[r²SCAN] orthorhombic InZnAg2Ba (Imm2, No. 44): unscreened plasma energy of free electrons = 4.88 eV, least unscreened plasma energy over polarisations = 3.85 eV, lowest plasmon = 9.11 eV, plasmonic quality −ε1/ε2 at 633 nm = 1.1, sunlight absorbed by an opaque piece = 31 %, daylight through a 10 nm film = 35 %
[r²SCAN] hexagonal Zn2Ag3Y3 (P-62m, No. 189): unscreened plasma energy of free electrons = 3.14 eV, least unscreened plasma energy over polarisations = 2.63 eV, lowest plasmon = 11.54 eV, plasmonic quality −ε1/ε2 at 633 nm = 0.02, sunlight absorbed by an opaque piece = 38 %, daylight through a 10 nm film = 26 %
[r²SCAN] hexagonal Sn3Sc5S (P63/mcm, No. 193): unscreened plasma energy of free electrons = 1.69 eV, least unscreened plasma energy over polarisations = 1.62 eV, lowest plasmon = 15.38 eV, sunlight absorbed by an opaque piece = 51 %, daylight through a 10 nm film = 26 %, width of hyperbolic range = 0.00 eV
[r²SCAN] AuSn3As2 (Immm): unscreened plasma energy of free electrons = 6.63 eV, least unscreened plasma energy over polarisations = 6.03 eV, lowest plasmon = 15.22 eV, plasmonic quality −ε1/ε2 at 633 nm = 0.97, sunlight absorbed by an opaque piece = 21 %, daylight through a 10 nm film = 13 %
[r²SCAN] monoclinic Sc6SbAs2S3 (C2/m, No. 12): unscreened plasma energy of free electrons = 3.76 eV, least unscreened plasma energy over polarisations = 3.17 eV, lowest plasmon = 18.07 eV, sunlight absorbed by an opaque piece = 57 %, daylight through a 10 nm film = 48 %, width of hyperbolic range = 0.00 eV
[r²SCAN] cubic CrWTa2 (Fm-3m, No. 225): unscreened plasma energy of free electrons = 5.90 eV, lowest plasmon = 22.86 eV, sunlight absorbed by an opaque piece = 39 %, daylight through a 10 nm film = 20 %, mean interband ε2 from 800 to 2500 nm = 34
[r²SCAN] monoclinic Ir3Y3Si (C2/m, No. 12): unscreened plasma energy of free electrons = 2.73 eV, least unscreened plasma energy over polarisations = 1.76 eV, lowest plasmon = 15.10 eV, plasmonic quality −ε1/ε2 at 633 nm = 0.05, sunlight absorbed by an opaque piece = 43 %, daylight through a 10 nm film = 22 %
[r²SCAN] rhombohedral Mo3Nb3Si2 (R32, No. 155): unscreened plasma energy of free electrons = 3.25 eV, lowest plasmon = 20.89 eV, sunlight absorbed by an opaque piece = 38 %, daylight through a 10 nm film = 13 %, width of hyperbolic range = 0.00 eV, mean interband ε2 from 800 to 2500 nm = 57
[r²SCAN] L10 ZnPt: unscreened plasma energy of free electrons = 7.61 eV, least unscreened plasma energy over polarisations = 6.11 eV, lowest plasmon = 19.01 eV, plasmonic quality −ε1/ε2 at 633 nm = 0.46, sunlight absorbed by an opaque piece = 32 %, daylight through a 10 nm film = 33 %
[r²SCAN] Sr3Ga4Ge2 (C2/m): unscreened plasma energy of free electrons = 2.91 eV, least unscreened plasma energy over polarisations = 2.62 eV, lowest plasmon = 12.42 eV, sunlight absorbed by an opaque piece = 57 %, daylight through a 10 nm film = 23 %, width of hyperbolic range = 0.00 eV
[r²SCAN] Cr3Fe3GeAs2 (P-62m): unscreened plasma energy of free electrons = 3.16 eV, least unscreened plasma energy over polarisations = 2.69 eV, lowest plasmon = 19.65 eV, sunlight absorbed by an opaque piece = 52 %, daylight through a 10 nm film = 28 %, width of hyperbolic range = 0.00 eV
[r²SCAN] orthorhombic AlGa2La (Ama2, No. 40): unscreened plasma energy of free electrons = 3.64 eV, least unscreened plasma energy over polarisations = 2.76 eV, lowest plasmon = 13.21 eV, plasmonic quality −ε1/ε2 at 633 nm = 0.36, sunlight absorbed by an opaque piece = 37 %, daylight through a 10 nm film = 19 %